Simulation summary

PbSrF4 (11-20) surface (R-3m), film 6.3 angstroms in thickness; PBE; electron affinity: 1.52 eV
Ge4Te3Se, sheet; PBEsol; electron affinity: 3.45 eV
wurtzite SiGe (10-10) surface (P63mc), 6.8 Å thick hydrogen-passivated film; PBE; electron affinity: 3.49 eV
HZO (100) surface (I-4m2), film 8.0 angstroms in thickness; PBEsol; electron affinity: 2.86 eV
GaInP2 (11-20) surface (P3m1), film 8.0 angstroms in thickness; HSE06@PBE; electron affinity: 3.48 eV
β-silicon nitride (0001) surface, film 4.4 angstroms in thickness; LDA; electron affinity: 4.91 eV; vs lab value: Si3N4 (amorphous): electron affinity = 2.1 eV
rutile TiO2 (P42/mnm), (100) surface, 9.2 Å film; PBEsol; electron affinity: 5.26 eV; vs lab value: TiO2 (rutile, P42/mnm): electron affinity = 3.9 eV (approximate)
ilmenite-type magnesium metagermanate (0001) surface, film 13.8 angstroms in thickness; r2SCAN; electron affinity: 1.59 eV
antimony selenide (Pnma), 2D slab, 1 layer thick; r2SCAN+D4; electron affinity: 4.29 eV; vs lab value: Sb2Se3 (Pnma): electron affinity = 4.15 eV
ZnSe, (110) film, about 8 Å thick; RPBE; electron affinity: 3.38 eV
tetragonal hafnium oxide (100) surface, film 19.5 angstroms in thickness; PW91; electron affinity: 1.81 eV; vs lab value: HfO2 (phase not stated): electron affinity = 2.7 eV
sodium chloride (110) surface, film 9.9 angstroms in thickness; WC; electron affinity: 1.89 eV; vs lab value: NaCl (Fm-3m): electron affinity = 0.5 eV (single crystal, from Ag vacuum threshold minus Ag contact barrier, internal photoemission threshold)